First-principles data

When the P21/c monoclinic phase of HfO₂ with Eu dopants at 6.25% of cation sites and charge-neutralizing O vacancies at 1.56% of sites (zero stress, one Hf₃₀Eu₂O₆₃ special quasirandom structure (SQS)) is calculated with r2SCAN+rVV10, the beta angle of the monoclinic unit cell is 99.2 deg and the crystal volume per cation-sublattice site is 34.90 Å3.
When Ti(Mo) in 3R-MoS₂ (space group R3m, #160) (each chemical potential set to the energy per atom of the pure element) is calculated with rev-vdW-DF2 with HSE06 band edges (remark: not checked against measurements), the ΔH_f (E_F = E_VBM + E_g/2) is -0.90 eV and the thermodynamically stable charge state at E_F = E_VBM + E_g/2 is -1 e.
We ran transition-state theory on rev-vdW-DF2//r2SCAN+rVV10 (no better than guessing on published processes) on the initial uptake of (benzene)(1,3-cyclohexadiene)ruthenium after the inhibitor acetic acid (100 Pa; a layer with a one-molecule gap in each cell wherever it stays) on bare TiN(100) surface relative to an amorphous Si₃N₄ surface with NH₂ and NH densities of 4.3 and 4.3 nm⁻² (precursor supplied at 10 Pa) (remark: this method missed its lab check on sticking probabilities; first steps on ideal surfaces, not a film's selectivity; one patch of a glass that a learned potential made; the limits are for a further step that takes 1 s or no time; the slab has a lower form; this approach missed its lab check on selectivity; uptake on Si3N4 may be too low; uptake on TiN(100) is rough) and found that its lower limit of log10 of the uptake rate on TiN(100) over that on Si₃N₄ at 150 °C is 10.7, its lower limit of log10 of the uptake rate on TiN(100) over that on Si₃N₄ at 250 °C is 6.4, its lower limit of log10 of the uptake rate on TiN(100) over that on Si₃N₄ at 350 °C is 3.4, its upper estimate of the log10 relative uptake rate, TiN (100) versus Si₃N₄, at 150 °C is 21.5, its upper estimate of the log10 relative uptake rate, TiN (100) versus Si₃N₄, at 250 °C is 20.2 and its upper estimate of the log10 relative uptake rate, TiN (100) versus Si₃N₄, at 350 °C is 17.6.
We ran PBE0-D3(BJ)//ωB97X-D3(BJ) on the gas-phase dissociative ionization e⁻ + InH2(SMe) → InH(SMe)⁺ + H + 2 e⁻ (remark: not checked against measurements) and found that its thermochemical onset at 0 K is 9.56 eV.
We ran optB88-vdW//rev-vdW-DF2 on the ALD surface step NH₃* + O* → NH₂* + OH* on Mo(110) with 8.0 nm⁻² of preadsorbed O (slab cell with a surface area of 1.12 nm²) (remark: not checked against measurements) and found that its ΔE of reaction with adsorbates at infinite separation is 0.34 eV.
When the fcc Rh(111) / C40 VSi2(0001) junction (listed from the bottom up, matched at 3:1 surface cells, strained by up to 1.4%, close-packed rows parallel) is calculated with r2SCAN (remark: this method missed its lab check; an idealized interface), the W_ad (VSi₂ on Rh) is 4.88 J m⁻².
When the transition state of the gas-phase ligand exchange SiF4 + Zn(C2H5)2 → SiF3CH2CH3 + Zn(C2H5)F (singlet path) is calculated with ωB97X-D3(BJ), the r(Si–F) for the bond being broken is 1.66 Å, the Mayer bond order of the breaking Si–F bond is 0.92, the r(Zn–C) for the bond being broken is 2.14 Å, the Mayer bond order of the breaking Zn–C bond is 0.46, the Si···C separation in the nascent bond is 2.12 Å and the MBO of the forming Si–C bond is 0.71.
When 4.5×10²⁰ cm⁻³ Sb-doped SiC (polytype 3C, F-43m, C-site dopant fraction 0.926%) (periodic charge-neutral doping, pristine r2SCAN lattice constants, SOC not included) is calculated with r2SCAN (remark: not checked against measurements), the number of free electrons per dopant atom is 1.